Calculated properties

GeNSr2Zn (P-1), neutral Ge vacancy, 30 atoms/cell
functional: r2SCAN meta-GGA
density of states within about 0.4 eV of the Fermi level: 0.188 states/eV per atom

CuHfTi (P4/nmm), (100) slab, film thickness 7.6 Å
functional: v2-sregTM
work function: 3.61 eV

GeSiTi (P2/c), (001) slab, film thickness 4.2 Å
functional: r2SCAN meta-GGA
work function: 3.92 eV

CoCr3 (Cmcm), (001) slab, film thickness 4.0 Å
functional: PET-OMat-S (machine-learned potential)
surface energy: 2.73 J/m2